DFT results

Crystal & Symmetry & Case & Method & Remark & Result \\
\hline
ZrAl & Cmcm & Zr vacancy paired with an interstitial N atom, in a hole beside the vacant site & RPBE & not checked against measurements & formation energy relative to that of another arrangement of the same pair -0.46 eV; formation energy relative to that of N's most stable site (extreme Zr-rich limit, where a native defect costs no energy) 3.06 eV; formation energy relative to that of N's most stable site (extreme Al-rich limit, where a native defect costs no energy) 1.87 eV; formation energy relative to that of N's most stable site (chemical potentials midway between their two extremes) 2.46 eV \\
the reaction Ta(NH2)Cp2* → Ta(NH2)(Cp)* + (Cp)* on N-terminated ε-TaN(10-11) & - & - & r2SCAN+rVV10//rev-vdW-DF2 & this method puts whole depositions too far uphill & reaction energy (each species adsorbed separately) -1.15 eV \\
polar orthorhombic (Pca21) HfO2 with La on 6.25% of the cation sites and compensating vacancies on 1.56% of the O sites, with the dopants filling adjacent cation planes in turn, normal to the polar phase's c axis & - & stress-free, Hf30La2O63 cell, single domain, axis 1 the long one and 3 along the polarization as counted from fluorite & r²SCAN & not checked against measurements & elastic constant C44 89 GPa; elastic constant C55 84 GPa; elastic constant C66 120 GPa \\
amorphous Ga-Zn oxide (Ga:Zn = 1:2) & - & Zn atom (bonded to 3 O and 1 H; to 4 O without the defect; 1.66 Å from the defect) at interstitial H (charge -1; as H on metal; nearest metals Zn at 1.6 Å, Zn at 1.7 Å, Zn at 2.3 Å, Zn at 2.5 Å and Ga at 2.9 Å) & r²SCAN & not checked against measurements; a learned potential made the glass; usually not the lowest form at this charge; without the cell's charged background, about 0.2 eV higher per unit of positive charge; with the core hole its sign may differ & initial-state Zn 1s binding-energy shift (relative to its element's mean in the defect-free film) 0.56 eV; initial-state Zn 1s binding-energy shift (relative to the same atom without the defect) 0.07 eV \\